Calculated properties

Crystal & Space group & Case & Functional & Remark & Result \\
\hline
MoReS₄ & Cm & +2.4% uniaxial strain along [010] & LDA (VWN) & - & density of electronic states g(E) within roughly 0.2 eV on either side of the Fermi level 0.502 states/eV per atom \\
orthorhombic PtSi & Pnma & +1% biaxial strain in the (001) plane & WC & - & density of electronic states g(E) within roughly 0.2 eV on either side of the Fermi level 0.229 states/eV per atom \\
V₆PN₂ & P3̄1m & +6.75% shear strain between [11-20] and [1-100] & revTPSS & - & density of electronic states g(E) within roughly 0.2 eV on either side of the Fermi level 0.707 states/eV per atom \\
SnSbBr & P3m1 & on the lattice of SnAsBr & optB88-vdW & - & density of electronic states g(E) within roughly 0.2 eV on either side of the Fermi level 0.553 states/eV per atom; ⟨v_F⟩ 5.439 10⁵ m/s \\
Ti₂CS & P6₃/mmc & - & WC & - & density of electronic states g(E) within roughly 0.2 eV on either side of the Fermi level 0.267 states/eV per atom \\
TaMoSe4 & P2/m & - & LDA (VWN) & - & density of electronic states g(E) within roughly 0.2 eV on either side of the Fermi level 0.533 states/eV per atom \\
Hf₅Al₂C₃ & R3̄m & -1.2% biaxial strain in the (0001) plane & PBEsol & doubtful & density of electronic states g(E) within roughly 0.2 eV on either side of the Fermi level 0.251 states/eV per atom \\
CeAsO & P4/nmm & - & PBE & doubtful & density of electronic states g(E) within roughly 0.2 eV on either side of the Fermi level 1.731 states/eV per atom \\
Sr₂MnVO₆ & Pmm2 & on the lattice of Ba2MnVO6 & r2SCAN & - & density of electronic states g(E) within roughly 0.2 eV on either side of the Fermi level 0.061 states/eV per atom; DOS spin polarization near E_F 100 %; maximum atom-resolved spin moment 3.320 Bohr magnetons \\
Sr₂GaVN₄ & P4mm & - & PBE & - & density of electronic states g(E) within roughly 0.2 eV on either side of the Fermi level 0.088 states/eV per atom \\
WC-type NbN & P-6m2 & +1% uniaxial strain along [1-100] & PBE & - & density of electronic states g(E) within roughly 0.2 eV on either side of the Fermi level 0.114 states/eV per atom; E_strain 1.621 meV/atom; tension-positive uniaxial stress 4.801 GPa \\
WC-type vanadium(III) nitride & - & +1% uniaxial strain along [1-100] & LDA & doubtful & density of electronic states g(E) within roughly 0.2 eV on either side of the Fermi level 0.166 states/eV per atom \\
CoRu & R-3m & - & r2SCAN & - & density of electronic states g(E) within roughly 0.2 eV on either side of the Fermi level 1.259 states/eV per atom; ⟨v_F⟩ 4.119 10⁵ m/s; DOS spin polarization near E_F -13.58 %; maximum atom-resolved spin moment 1.828 Bohr magnetons \\
WHfS₂Se₂ & P3m1 & - & r2SCAN & - & density of electronic states g(E) within roughly 0.2 eV on either side of the Fermi level 0.128 states/eV per atom \\
TiNb₄CN₄ & C2/m & - & LDA & - & density of electronic states g(E) within roughly 0.2 eV on either side of the Fermi level 0.409 states/eV per atom \\
TiAg & P4/nmm & on the lattice of TiCu & rSCAN & - & density of electronic states g(E) within roughly 0.2 eV on either side of the Fermi level 0.438 states/eV per atom; ⟨v_F⟩ 4.956 10⁵ m/s \\